Calculated properties

amorphous SiO2 with a methylated surface, used as a model of SiOCH, having 2.8 Si-CH3 and 1.4 OH per square nanometer, bis(ethylcyclopentadienyl)ruthenium adsorbed on a full inhibitor layer of butyltrihydroxysilane (bound by Si(nBu)(OH)3 → SiC4H11O3* + H*; 2.8 per nm²), simulation cell cross-section 1.45 nm²
functional: HSE06-D3(BJ)//r2SCAN+rVV10
remark: not checked against measurements; one patch of a glass that a learned potential made; the slab may have a lower form
molecular adsorption energy (negative if bound): -0.82 eV